## GeV2C2Sn (P3m1), on the lattice of GeSi2C2Sn
DFT-r2SCAN results
remark: doubtful: the cells may be in different spin or electronic states, so their differences needn't come from the stated change; without LO-TO splitting
highest optical phonon frequency at Γ: 687 1/cm

## C₃IN (P2₁/m)
HSE06+D3 results
remark: without LO-TO splitting
highest optical phonon frequency at Γ: 2377 1/cm